Calculated properties

At the HSE level, Hg3CaF8 (space group Pm-3m, #221) (remark: doubtful: it includes the strain energy of another functional's geometry) shows an energy of mixing from CaF2 and HgF2 in the Fm-3m structure of -0.591 meV/atom.